Simulation summary

In2GaAlAs2P2 (Pmm2), 2 + 2 superlattice by GLLB-SC -> conduction-band effective mass 0.11 m₀
dibismuth triselenide, two-dimensional crystal, two stacked monolayers, same orientation, selenium above deeper-lying selenium by DFT-LDA -> computed lowest direct band-gap energy E_dir 0.460 eV
In2AlGaO6 (P-3m1), m/n superlattice, m = 2, n = 2 by GGA-PBEsol -> heat of formation -2.10 eV per atom
GeZrO4 (Pc) by r²SCAN -> computed band gap Eg 3.99 eV
NbWRe2P4 (Pmm2), m/n superlattice, m = 2, n = 2 by GGA-PBEsol -> density of electronic states g(E) within roughly 0.4 eV on either side of the Fermi level 0.498 states/eV per atom
zirconium disulphide, two-dimensional crystal, double layer, interlayer rotation 180°, S over a subsurface S site by PBE+D3(BJ) -> CBM depth below vacuum 5.33 eV
In2Ga2Sb3P (P-42m), m/n superlattice, m = 2, n = 2 by PET-OMAD-S (machine-learned potential) -> heat of formation -0.10 eV per atom
SnGeSi4 (I-4m2), m/n superlattice, m = 1, n = 1 by rSCAN -> hole eff. mass (directional harmonic avg.) 0.164 m₀, G_Hill 55.94 GPa, Young's modulus (Voigt–Reuss–Hill average) 136.3 GPa, Γ-point frequency of the computational cell's topmost phonon branch 464.8 cm^-1, polycrystalline Poisson's ratio ν (Hill average) 0.218, HV (empirical estimate) 8.448 GPa
Mn2SbAs (P-6m2), m/n superlattice, m = 3, n = 3 by GGA-PBEsol -> cell volume per atom 16.7 Å3/atom
CoCl2, sheet by rev-vdW-DF2 -> cell parameter a 3.475 Å, mean nearest-neighbour distance 2.416 Å, vertical distance between the top and bottom atoms 2.692 Å
InGaSeS (Pm), m/n superlattice, m = 3, n = 3 by PET-OMAD-S (machine-learned potential) -> cell volume per atom 22.6 Å3/atom
LaBiTe2F2 (P3m1), m/n superlattice, m = 1, n = 1 by HSE06@PBE (remark: doubtful: differences from other cells or methods may come from unequal k-meshes, smearings or other settings) -> computed band gap Eg 1.69 eV